Calculated properties

With transition-state theory on ωB97M-V//r2SCAN+rVV10, we obtain for the reaction Cl* + aniline → NHPh* + HCl on chlorinated (-111) surface of monoclinic HfO2 with terminal and bridging Cl coverages of 2.3 and 6.9 nm⁻², respectively (1.31 nm² supercell, gas pressure 10 Pa) (remark: r2SCAN+rVV10 missed its lab check on sticking probabilities; a lower path may exist; includes the strain of a crowded layer; the saddle may be that of another motion) a Arrhenius activation energy of the reaction from the adsorbed state (250 °C) of 1.51 eV, a log10 of the rate constant of the reaction from the adsorbed state in s⁻¹ (250 °C) of -3.2, a log10 of the reverse rate constant in s⁻¹ (250 °C) of 7.4 and a log10 of the reaction probability per collision (250 °C) of -14.4.
Calculations on the reaction CoCp(CO)2 → Co(CO)2* + C5H5* (CoCp(CO)2 = dicarbonyl(cyclopentadienyl)cobalt) at a full inhibitor layer of aniline (bound by aniline → C6H6N* + ½ H2; 5.4 per nm²) on clean Cu(111) (1.48 nm² supercell, gas pressure 10 Pa) with transition-state theory on r2SCAN+rVV10 (remark: not checked against measurements; a surface atom is drawn up, over an unknown barrier; from a constrained structure, not a true saddle; its electronic state is in doubt; with estimated vibrations) yield a Arrhenius activation energy of the reaction from the adsorbed state (250 °C) of 3.26 eV, a log10 of the prefactor of the reaction from the adsorbed state in s⁻¹ (250 °C) of 12.6, a log10 of the rate constant of the reaction from the adsorbed state in s⁻¹ (250 °C) of -18.8 and a log10 of the reaction probability per collision (250 °C) of -33.1.
Calculations on the reaction MoO2Cl2 → MoO2Cl* + Cl* at a full inhibitor layer of hexafluoroacetylacetone (enol) (bound by Hhfac → C5HO2F6* + ½ H2; 2.8 per nm²) on clean TiN(100) (1.78 nm² supercell, gas pressure 10 Pa) with transition-state theory on rev-vdW-DF2//r2SCAN+rVV10 (remark: not checked against measurements; from a constrained structure, not a true saddle; its electronic state is in doubt; the top may be a constrained point on the way into the layer; with estimated vibrations) yield a Arrhenius activation energy of the reaction from the adsorbed state (400 °C) of 1.35 eV, a log10 of the rate constant of the reaction from the adsorbed state in s⁻¹ (400 °C) of 0.4, a log10 of the reverse rate constant in s⁻¹ (400 °C) of 8.7 and a log10 of the forward rate per site in s⁻¹, ignoring the reverse reaction (400 °C) of -10.8.
Calculations on the reaction O-H* + Mo(MeCp)(CO)2(NO) → O-Mo(CO)2(NO)* + MeCpH (Mo(MeCp)(CO)2(NO) = dicarbonyl(methylcyclopentadienyl)(nitrosyl)molybdenum) at a full inhibitor layer of (dimethylamino)trimethylsilane (bound by SiMe3(NMe2) + H* → SiC3H9* + C2H7N; 2.8 per nm²), less one molecule per cell, on amorphous SiO2 with 4.1 OH per nm² (1.45 nm² cell, gas at 10 Pa) with transition-state theory on r2SCAN+rVV10 (remark: not checked against measurements; from a constrained structure, not a true saddle; one patch of a glass that a learned potential made; the slab has a lower form; with estimated vibrations) yield a Arrhenius activation energy of the reaction from the adsorbed state (250 °C) of 1.17 eV, a log10 of the prefactor of the reaction from the adsorbed state in s⁻¹ (250 °C) of 12.8, a log10 of the rate constant of the reaction from the adsorbed state in s⁻¹ (250 °C) of 1.5 and a log10 of the reaction probability per collision (250 °C) of -10.6.
Calculations on the reaction HfCp2Me2 → C12H15Hf* + H* (by C-H scission; HfCp2Me2 = bis(cyclopentadienyl)dimethylhafnium) at a full inhibitor layer of butanethiol (bound by BuSH → C4H9S* + ½ H2; 5.7 per nm²) on clean Ru(0001) (1.57 nm² supercell, gas pressure 10 Pa) with transition-state theory on r2SCAN+rVV10 (remark: not checked against measurements; from a constrained structure, not a true saddle; the inhibitors move aside, over an unknown barrier; with estimated vibrations) yield a Arrhenius activation energy of the reaction from the adsorbed state (250 °C) of 5.16 eV, a log10 of the prefactor of the reaction from the adsorbed state in s⁻¹ (250 °C) of 10.6, a log10 of the rate constant of the reaction from the adsorbed state in s⁻¹ (250 °C) of -39.2 and a log10 of the reaction probability per collision (250 °C) of -52.7.
With transition-state theory on r2SCAN+rVV10, we obtain for the reaction [C5H7O2]* + WF6 → F* + [C5H7O2]WF5* at a full inhibitor layer of acetylacetone (enol) (bound by Hacac → C5H7O2* + ½ H2; 2.7 per nm²) on clean W(110) (1.48 nm² supercell, gas pressure 10 Pa) (remark: not checked against measurements; the adsorbed precursor is ionized, so this holds only at about one per cell; with estimated vibrations) a Arrhenius activation energy of the reaction from the adsorbed state (400 °C) of 1.38 eV, a log10 of the prefactor of the reaction from the adsorbed state in s⁻¹ (400 °C) of 11.0, a log10 of the rate constant of the reaction from the adsorbed state in s⁻¹ (400 °C) of 0.7 and a log10 of the forward rate per site in s⁻¹, ignoring the reverse reaction (400 °C) of -6.0.